First-principles data

When a Ga atom (neighbours O at 1.91, 1.93, 1.96 and 2.17 Å; H at 1.67 Å; nearest metal Ga at 3.10 Å; 1.67 Å from the defect) at an O vacancy holding one H (charge +1; as H on metal; the missing O was bonded to 1 In, 1 Ga and 1 Zn; nearest metals Ga at 2.0 Å, In at 2.3 Å, Zn at 2.5 Å, Ga at 2.8 Å and Ga at 3.2 Å) in non-crystalline InGaZnO$_4$ is calculated with r2SCAN ΔSCF (remark: not checked against measurements; a learned potential made the glass; without the cell's charged background, about 0.2 eV higher per unit of positive charge), the ΔE$_B$(Ga 2p) with respect to the pristine-film Ga average is 0.52 eV.